Calculated properties

We ran PBEsol on a (100)-oriented surface of RuCoNiAl (I-4m2) (film 3.6 angstroms in thickness) and found that its surface energy is 2.42 J m-2.

We ran r²SCAN on a (100)-oriented surface of Cs2NbSeCl5 (I4mm) (film 3.6 angstroms in thickness) and found that its surface energy is 0.13 J m-2.